Computed values

Ni7Si in Fm-3m, (211) surface by DFT-r2SCAN → surface formation energy 2.4 J/m²
YMgInS4 in P4122, (110) surface by r2SCAN+rVV10 → surface formation energy 0.7 J/m²
Hf₅N₁₂Ta₃ (201̄) surface in Pm by DFT-r2SCAN → surface formation energy 1.4 J/m²
Pt₅SiSn (111) surface in P4/mmm by DFT-r2SCAN → surface formation energy 1.7 J/m²
PdPt5 in C2/m, (100) surface by DFT-r2SCAN → surface formation energy 1.7 J/m²
O₇Sc₅ (311̄) surface in C2/m by DFT-r2SCAN → surface formation energy 1.3 J/m²
Ba15GdMnSc15O40 in P1, (100) surface by DFT-r2SCAN → surface formation energy 1.1 J/m²
HfReSi (202̄1) surface in P6̄2m by DFT-r2SCAN → surface formation energy 2.9 J/m²
N₃RuTa₄ (202̄1) surface in P6̄m2 by DFT-r2SCAN → surface formation energy 2.8 J/m²
niobium monoselenide (001) surface in I4₁md by r2SCAN+rVV10 → surface formation energy 1.2 J/m²
HfTa3Si2 in Cmmm, (001) surface by DFT-r2SCAN → surface formation energy 2.8 J/m²
Sc4Hf3ZrFe16 in R3m, (10-14) surface by DFT-r2SCAN → surface formation energy 2.4 J/m²